Calculated properties

| Formula | Case | Method | Remark | Result |
|---|---|---|---|---|
| amorphous oxide of In and Ga in the atomic ratio 2:1 | O atom (neighbours In at 2.05 Å (which has 5 O), In at 2.13 Å (6 O), In at 2.17 Å (6 O)), quenched structure 6, no defects, broadening of 1 eV, energy axis shifted so the ZnO peak matches experiment | LAK with a full core hole on r2SCAN geometries | such values missed their lab check; a learned potential made the glass | leading-edge position of the O K-edge XAS at σ_abs = 0.25 Mb 531.37 eV; O K-edge XAS intensity-weighted average energy (IWAE, 528–548 eV) 538.04 eV; photon energy of the 1st of 2 absorption maxima at the oxygen K edge 533.2 eV; E_peak (O K-edge XAS, 2nd of 2 peaks) 538.4 eV |
| amorphous oxide of In and Zn in the atomic ratio 5:1 | mean spectrum of 8 random O atoms, quenched structure 6, no defects, broadening of 1 eV, energy axis shifted so the ZnO peak matches experiment | LAK with a full core hole on r2SCAN geometries | such values missed their lab check; a learned potential made the glass | leading-edge position of the O K-edge XAS at σ_abs = 0.25 Mb 531.47 eV; O K-edge XAS intensity-weighted average energy (IWAE, 528–548 eV) 538.20 eV; photon energy of the 1st of 2 absorption maxima at the oxygen K edge 533.3 eV; E_peak (O K-edge XAS, 2nd of 2 peaks) 538.1 eV |
| amorphous oxide of In and Zn in the atomic ratio 1:5 | O atom (of a hydroxyl; neighbours Zn at 1.97 Å (which has 4 O), Zn at 2.09 Å (4 O), Zn at 2.22 Å (5 O); H at 0.993 Å; 0.99 Å from the defect) at interstitial H (charge +1; as a hydroxyl; nearest metals Zn at 2.3 Å, Zn at 2.4 Å, Zn at 2.5 Å, Zn at 2.5 Å and Zn at 2.8 Å), broadening of 1 eV, energy axis shifted so the ZnO peak matches experiment | r2SCAN with half a core hole | such values missed their lab check; a learned potential made the glass | leading-edge position of the O K-edge XAS at σ_abs = 0.25 Mb 533.21 eV; O K-edge XAS intensity-weighted average energy (IWAE, 528–548 eV) 539.98 eV; energy of the sole O K-edge XANES peak 539.9 eV |
| amorphous oxide of Ga and Zn in the atomic ratio 5:1 | O atom (neighbours Ga at 1.86 Å (which has 4 O), Ga at 1.90 Å (5 O), Ga at 1.99 Å (5 O)), quenched structure 5, no defects, broadening of 1 eV, energy axis shifted so the ZnO peak matches experiment | r2SCAN with a full core hole | such values missed their lab check; a learned potential made the glass | leading-edge position of the O K-edge XAS at σ_abs = 0.25 Mb 533.02 eV; O K-edge XAS intensity-weighted average energy (IWAE, 528–548 eV) 538.72 eV; photon energy of the 1st of 5 absorption maxima at the oxygen K edge 534.5 eV; E_peak (O K-edge XAS, 2nd of 5 peaks) 536.5 eV; hν at O K-edge XAS peak 3 of 5 540.2 eV; energy of the 4th of 5 peaks in the oxygen K-edge X-ray absorption spectrum 542.8 eV |
| a-InGaZnO (In:Ga:Zn = 10:1:1) | O atom (neighbours Ga at 1.82 Å (which has 4 O), In at 2.08 Å (4 O), In at 2.17 Å (5 O); 2.42 Å from the defect) at an O vacancy (charge +2; the missing O was bonded to 3 In and 1 Ga; nearest metals Ga at 2.2 Å, In at 2.3 Å, In at 2.8 Å and Ga at 3.9 Å), broadening of 1 eV, energy axis shifted so the ZnO peak matches experiment | r2SCAN with half a core hole | such values missed their lab check; a learned potential made the glass; includes a lasting rearrangement of the glass | leading-edge position of the O K-edge XAS at σ_abs = 0.25 Mb 531.70 eV; O K-edge XAS intensity-weighted average energy (IWAE, 528–548 eV) 538.54 eV; photon energy of the 1st of 2 absorption maxima at the oxygen K edge 535.9 eV; E_peak (O K-edge XAS, 2nd of 2 peaks) 537.2 eV |
| a-InGaZnO (In:Ga:Zn = 2:1:1) | O atom (neighbours Ga at 1.83 Å (which has 4 O), In at 2.13 Å (5 O), In at 2.16 Å (5 O)), quenched structure 7, no defects, broadening of 1 eV, energy axis shifted so the ZnO peak matches experiment | r2SCAN with a full core hole | such values missed their lab check; a learned potential made the glass | leading-edge position of the O K-edge XAS at σ_abs = 0.25 Mb 531.90 eV; O K-edge XAS intensity-weighted average energy (IWAE, 528–548 eV) 538.46 eV; photon energy of the 1st of 4 absorption maxima at the oxygen K edge 533.7 eV; E_peak (O K-edge XAS, 2nd of 4 peaks) 536.0 eV; hν at O K-edge XAS peak 3 of 4 537.9 eV; energy of the 4th of 4 peaks in the oxygen K-edge X-ray absorption spectrum 545.5 eV |
| a-InGaZnO (In:Ga:Zn = 3:2:1) | O atom (neighbours Ga at 1.85 Å (which has 5 O), Ga at 2.04 Å (5 O), Zn at 2.05 Å (5 O), In at 2.15 Å (6 O)), quenched structure 4, no defects, broadening of 1 eV, energy axis shifted so the ZnO peak matches experiment | r2SCAN with half a core hole | such values missed their lab check; a learned potential made the glass | leading-edge position of the O K-edge XAS at σ_abs = 0.25 Mb 532.84 eV; O K-edge XAS intensity-weighted average energy (IWAE, 528–548 eV) 539.26 eV; photon energy of the 1st of 3 absorption maxima at the oxygen K edge 535.1 eV; E_peak (O K-edge XAS, 2nd of 3 peaks) 537.5 eV; hν at O K-edge XAS peak 3 of 3 540.2 eV |
| a-InGaZnO₄ (low density, 5.53 g/cc) | O atom (of a hydroxyl; neighbours Zn at 2.03 Å (which has 4 O), Zn at 2.05 Å (4 O), In at 2.47 Å (6 O); H at 0.968 Å; 0.97 Å from the defect) at interstitial H (charge +1; as a hydroxyl; nearest metals Zn at 2.5 Å, Zn at 2.5 Å, In at 2.8 Å, Zn at 3.4 Å and In at 3.5 Å), broadening of 1 eV, energy axis shifted so the ZnO peak matches experiment | LAK with a full core hole on r2SCAN geometries | such values missed their lab check; a learned potential made the glass | leading-edge position of the O K-edge XAS at σ_abs = 0.25 Mb 532.57 eV; O K-edge XAS intensity-weighted average energy (IWAE, 528–548 eV) 538.78 eV; photon energy of the 1st of 3 absorption maxima at the oxygen K edge 535.2 eV; E_peak (O K-edge XAS, 2nd of 3 peaks) 539.0 eV; hν at O K-edge XAS peak 3 of 3 545.3 eV |
| amorphous In-Ga-Zn oxide (In:Ga:Zn = 1:3:2) | O atom (neighbours Ga at 1.83 Å (which has 4 O), Zn at 2.03 Å (4 O), Zn at 2.06 Å (4 O), In at 2.30 Å (6 O)), defect-free, quenched sample 5, 1 eV broadening, energy scale calibrated to ZnO's measured peak | LAK with a full core hole on r2SCAN geometries | such values missed their lab check; a learned potential made the glass | leading-edge position of the O K-edge XAS at σ_abs = 0.25 Mb 532.43 eV; O K-edge XAS intensity-weighted average energy (IWAE, 528–548 eV) 538.26 eV; photon energy of the 1st of 3 absorption maxima at the oxygen K edge 534.9 eV; E_peak (O K-edge XAS, 2nd of 3 peaks) 539.4 eV; hν at O K-edge XAS peak 3 of 3 544.6 eV |
| amorphous oxide of In and Zn in the atomic ratio 1:2 | O atom (neighbours Zn at 1.96 Å (which has 4 O), Zn at 2.09 Å (4 O), In at 2.19 Å (6 O), In at 2.21 Å (6 O)), quenched structure 3, no defects, broadening of 1 eV, energy axis shifted so the ZnO peak matches experiment | r2SCAN with a full core hole | such values missed their lab check; a learned potential made the glass | leading-edge position of the O K-edge XAS at σ_abs = 0.25 Mb 531.85 eV; O K-edge XAS intensity-weighted average energy (IWAE, 528–548 eV) 538.45 eV; photon energy of the 1st of 2 absorption maxima at the oxygen K edge 534.0 eV; E_peak (O K-edge XAS, 2nd of 2 peaks) 538.6 eV |
| a-InGaZnO (In:Ga:Zn = 3:1:2) | O atom (neighbours In at 2.07 Å (which has 6 O), In at 2.13 Å (6 O), In at 2.15 Å (6 O)), quenched structure 5, no defects, broadening of 1 eV, energy axis shifted so the ZnO peak matches experiment | LAK with a full core hole on r2SCAN geometries | such values missed their lab check; a learned potential made the glass | leading-edge position of the O K-edge XAS at σ_abs = 0.25 Mb 531.16 eV; O K-edge XAS intensity-weighted average energy (IWAE, 528–548 eV) 537.91 eV; photon energy of the 1st of 3 absorption maxima at the oxygen K edge 533.0 eV; E_peak (O K-edge XAS, 2nd of 3 peaks) 538.0 eV; hν at O K-edge XAS peak 3 of 3 539.6 eV |
| amorphous oxide of In and Ga in the atomic ratio 1:2 | O atom (neighbours Ga at 1.80 Å (which has 4 O), Ga at 1.86 Å (5 O), In at 2.33 Å (6 O); 2.6 Å from the defect) at an O vacancy (charge 0; the missing O was bonded to 3 Ga; nearest metals Ga at 1.6 Å, Ga at 2.0 Å, Ga at 2.1 Å, In at 3.3 Å and Ga at 3.4 Å), broadening of 1 eV, energy axis shifted so the ZnO peak matches experiment | r2SCAN with half a core hole | such values missed their lab check; a learned potential made the glass; includes a lasting rearrangement of the glass | leading-edge position of the O K-edge XAS at σ_abs = 0.25 Mb 531.96 eV; O K-edge XAS intensity-weighted average energy (IWAE, 528–548 eV) 539.03 eV; photon energy of the 1st of 2 absorption maxima at the oxygen K edge 535.2 eV; E_peak (O K-edge XAS, 2nd of 2 peaks) 537.9 eV |
| amorphous oxide of In and Ga in the atomic ratio 1:5 | O atom (neighbours Ga at 1.85 Å (which has 4 O), Ga at 1.85 Å (4 O), Ga at 1.97 Å (5 O); 2.5 Å from the defect) at an O vacancy (charge 0; the missing O was bonded to 3 Ga; nearest metals Ga at 1.5 Å, Ga at 2.0 Å, Ga at 2.1 Å, In at 3.5 Å and Ga at 3.7 Å), broadening of 1 eV, energy axis shifted so the ZnO peak matches experiment | LAK with a full core hole on r2SCAN geometries | such values missed their lab check; a learned potential made the glass | leading-edge position of the O K-edge XAS at σ_abs = 0.25 Mb 532.37 eV; O K-edge XAS intensity-weighted average energy (IWAE, 528–548 eV) 539.01 eV; photon energy of the 1st of 4 absorption maxima at the oxygen K edge 533.6 eV; E_peak (O K-edge XAS, 2nd of 4 peaks) 535.2 eV; hν at O K-edge XAS peak 3 of 4 539.5 eV; energy of the 4th of 4 peaks in the oxygen K-edge X-ray absorption spectrum 541.2 eV |
| amorphous Ga-Zn oxide (Ga:Zn = 1:2) | O atom (neighbours Ga at 1.84 Å (which has 4 O), Ga at 1.84 Å (4 O), Zn at 1.96 Å (4 O)), defect-free, quenched sample 1, 1 eV broadening, energy scale calibrated to ZnO's measured peak | LAK with a full core hole on r2SCAN geometries | such values missed their lab check; a learned potential made the glass | leading-edge position of the O K-edge XAS at σ_abs = 0.25 Mb 532.69 eV; O K-edge XAS intensity-weighted average energy (IWAE, 528–548 eV) 538.68 eV; energy of the sole O K-edge XANES peak 535.7 eV |
| amorphous oxide of Ga and Zn in the atomic ratio 2:1 | O atom (neighbours Ga at 1.81 Å (which has 4 O), Ga at 1.84 Å (5 O), Zn at 2.06 Å (4 O); 3.53 Å from the defect) at an O vacancy (charge 0; the missing O was bonded to 2 Ga and 1 Zn; nearest metals Ga at 1.4 Å, Ga at 1.6 Å, Zn at 2.4 Å, Ga at 3.1 Å and Ga at 3.3 Å), broadening of 1 eV, energy axis shifted so the ZnO peak matches experiment | r2SCAN with a full core hole | such values missed their lab check; a learned potential made the glass | leading-edge position of the O K-edge XAS at σ_abs = 0.25 Mb 532.31 eV; O K-edge XAS intensity-weighted average energy (IWAE, 528–548 eV) 538.88 eV; photon energy of the 1st of 4 absorption maxima at the oxygen K edge 535.5 eV; E_peak (O K-edge XAS, 2nd of 4 peaks) 539.8 eV; hν at O K-edge XAS peak 3 of 4 543.3 eV; energy of the 4th of 4 peaks in the oxygen K-edge X-ray absorption spectrum 547.3 eV |
| a-InGaZnO (In:Ga:Zn = 1:4:1) | O atom (neighbours Ga at 1.86 Å (which has 4 O), Ga at 1.88 Å (4 O), Ga at 1.92 Å (4 O)), quenched structure 2, no defects, broadening of 1 eV, energy axis shifted so the ZnO peak matches experiment | r2SCAN with half a core hole | such values missed their lab check; a learned potential made the glass | leading-edge position of the O K-edge XAS at σ_abs = 0.25 Mb 533.22 eV; O K-edge XAS intensity-weighted average energy (IWAE, 528–548 eV) 539.40 eV; photon energy of the 1st of 3 absorption maxima at the oxygen K edge 535.4 eV; E_peak (O K-edge XAS, 2nd of 3 peaks) 538.4 eV; hν at O K-edge XAS peak 3 of 3 541.8 eV |
| amorphous oxide of In and Zn in the atomic ratio 2:1 | O atom (neighbours Zn at 1.95 Å (which has 4 O), In at 2.10 Å (5 O), In at 2.16 Å (6 O), In at 2.28 Å (6 O)), quenched structure 3, no defects, broadening of 1 eV, energy axis shifted so the ZnO peak matches experiment | r2SCAN with half a core hole | such values missed their lab check; a learned potential made the glass | leading-edge position of the O K-edge XAS at σ_abs = 0.25 Mb 531.50 eV; O K-edge XAS intensity-weighted average energy (IWAE, 528–548 eV) 538.52 eV; photon energy of the 1st of 2 absorption maxima at the oxygen K edge 533.9 eV; E_peak (O K-edge XAS, 2nd of 2 peaks) 536.6 eV |
| amorphous In-Ga-Zn oxide (In:Ga:Zn = 5:1:3) | O atom (neighbours Zn at 2.08 Å (which has 4 O), In at 2.17 Å (6 O), In at 2.18 Å (6 O), In at 2.29 Å (5 O)), defect-free, quenched sample 5, 1 eV broadening, energy scale calibrated to ZnO's measured peak | LAK with a full core hole on r2SCAN geometries | such values missed their lab check; a learned potential made the glass | leading-edge position of the O K-edge XAS at σ_abs = 0.25 Mb 531.33 eV; O K-edge XAS intensity-weighted average energy (IWAE, 528–548 eV) 538.21 eV; photon energy of the 1st of 4 absorption maxima at the oxygen K edge 532.9 eV; E_peak (O K-edge XAS, 2nd of 4 peaks) 537.8 eV; hν at O K-edge XAS peak 3 of 4 541.1 eV; energy of the 4th of 4 peaks in the oxygen K-edge X-ray absorption spectrum 544.8 eV |
| amorphous In-Ga-Zn oxide (In:Ga:Zn = 2:2:1) | O atom (neighbours Ga at 1.84 Å (which has 4 O), Zn at 1.92 Å (4 O), In at 2.20 Å (6 O)), defect-free, quenched sample 7, 1 eV broadening, energy scale calibrated to ZnO's measured peak | r2SCAN with a full core hole | such values missed their lab check; a learned potential made the glass | leading-edge position of the O K-edge XAS at σ_abs = 0.25 Mb 531.93 eV; O K-edge XAS intensity-weighted average energy (IWAE, 528–548 eV) 538.88 eV; photon energy of the 1st of 3 absorption maxima at the oxygen K edge 533.7 eV; E_peak (O K-edge XAS, 2nd of 3 peaks) 537.0 eV; hν at O K-edge XAS peak 3 of 3 547.2 eV |
| amorphous In-Ga-Zn oxide (In:Ga:Zn = 1:2:1) | O atom (neighbours Ga at 1.85 Å (which has 4 O), Ga at 1.90 Å (5 O), Ga at 2.05 Å (5 O)), defect-free, quenched sample 8, 1 eV broadening, energy scale calibrated to ZnO's measured peak | r2SCAN with half a core hole | such values missed their lab check; a learned potential made the glass | leading-edge position of the O K-edge XAS at σ_abs = 0.25 Mb 532.51 eV; O K-edge XAS intensity-weighted average energy (IWAE, 528–548 eV) 539.05 eV; photon energy of the 1st of 3 absorption maxima at the oxygen K edge 535.6 eV; E_peak (O K-edge XAS, 2nd of 3 peaks) 538.8 eV; hν at O K-edge XAS peak 3 of 3 542.3 eV |
| amorphous Ga-Zn oxide (Ga:Zn = 1:5) | O atom (neighbours Ga at 1.88 Å (which has 4 O), Zn at 2.01 Å (4 O), Zn at 2.06 Å (4 O), Zn at 2.17 Å (4 O)), defect-free, quenched sample 1, 1 eV broadening, energy scale calibrated to ZnO's measured peak | r2SCAN with half a core hole | such values missed their lab check; a learned potential made the glass | leading-edge position of the O K-edge XAS at σ_abs = 0.25 Mb 532.21 eV; O K-edge XAS intensity-weighted average energy (IWAE, 528–548 eV) 538.77 eV; photon energy of the 1st of 2 absorption maxima at the oxygen K edge 537.4 eV; E_peak (O K-edge XAS, 2nd of 2 peaks) 546.6 eV |
| amorphous Ga-Zn oxide (Ga:Zn = 1:1) | O atom (neighbours Ga at 1.87 Å (which has 4 O), Zn at 1.99 Å (4 O), Zn at 2.04 Å (4 O), Zn at 2.08 Å (4 O)), defect-free, quenched sample 8, 1 eV broadening, energy scale calibrated to ZnO's measured peak | LAK with a full core hole on r2SCAN geometries | such values missed their lab check; a learned potential made the glass | leading-edge position of the O K-edge XAS at σ_abs = 0.25 Mb 532.53 eV; O K-edge XAS intensity-weighted average energy (IWAE, 528–548 eV) 538.53 eV; photon energy of the 1st of 2 absorption maxima at the oxygen K edge 534.4 eV; E_peak (O K-edge XAS, 2nd of 2 peaks) 539.1 eV |
| a-InGaZnO (In:Ga:Zn = 2:3:1) | O atom (neighbours Ga at 1.92 Å (which has 4 O), Ga at 1.99 Å (5 O), In at 2.29 Å (5 O), In at 2.49 Å (5 O); 2.53 Å from the defect) at an O vacancy (charge +2; the missing O was bonded to 2 In and 2 Ga; nearest metals Ga at 2.1 Å, In at 2.3 Å, Ga at 2.4 Å, In at 2.7 Å and Ga at 3.3 Å), broadening of 1 eV, energy axis shifted so the ZnO peak matches experiment | LAK with a full core hole on r2SCAN geometries | such values missed their lab check; a learned potential made the glass | leading-edge position of the O K-edge XAS at σ_abs = 0.25 Mb 532.27 eV; O K-edge XAS intensity-weighted average energy (IWAE, 528–548 eV) 538.25 eV; photon energy of the 1st of 2 absorption maxima at the oxygen K edge 533.8 eV; E_peak (O K-edge XAS, 2nd of 2 peaks) 540.0 eV |
| amorphous In-Ga-Zn oxide (In:Ga:Zn = 2:1:2) | O atom (neighbours Ga at 1.87 Å (which has 4 O), Zn at 2.04 Å (4 O), In at 2.14 Å (5 O), In at 2.38 Å (6 O)), defect-free, quenched sample 5, 1 eV broadening, energy scale calibrated to ZnO's measured peak | LAK with a full core hole on r2SCAN geometries | such values missed their lab check; a learned potential made the glass | leading-edge position of the O K-edge XAS at σ_abs = 0.25 Mb 532.52 eV; O K-edge XAS intensity-weighted average energy (IWAE, 528–548 eV) 538.36 eV; energy of the sole O K-edge XANES peak 534.8 eV |